First-principles data

crystal  symmetry  system  theory  remark  result
K2Mg2Si2O7  P-31m  (10-10) surface plane, 8.8 Å slab  DFT (r2SCAN)  -  E_surf 0.83 J/m²
AgZnPS4  I-4  Si substituting for P, 1 in 5  PBEsol+D3(BJ)  doubtful: it includes the strain energy of another functional's geometry  substitutional energy -0.48 eV
YAgSe2  P-3m1  (11-20) surface plane, 8.0 Å slab  optB88-vdW  -  electron affinity χ 3.89 eV
YTiCu6  Pmm2  -  DFT (LDA)  -  N(E) within ~0.4 eV of E_F 0.589 states/eV per atom
RuPtNi2Si8  P-1  neutral Ni antisite on the Si site (next to 3 Ni, 1 Ru and 6 Si), 36 atoms per supercell, pure elements as reference  PET-OMat-S (machine-learned potential)  -  defect formation energy -0.19 eV
Zr3IrN  Cmcm  Nb replacing Zr (15-fold site), 1 out of 18  hybrid DFT (HSE06)  -  substitutional energy 0.89 eV
ordered Hf0.25Zr0.25Ti0.5NbGe  Amm2  -  MACE-MPA-0 (machine-learned potential)  -  maximum zone-centre phonon frequency ω_max of the modelled cell 247.4 cm-1; energy of mixing ΔE_mix (reference states: HfTiNb2Ge2 and ZrTiNb2Ge2, both in space group I4mm) 0.163 meV per atom
Sc5TiAs6  C2/m  -  BEEF-vdW  -  N(E) within ~0.4 eV of E_F 0.325 states/eV per atom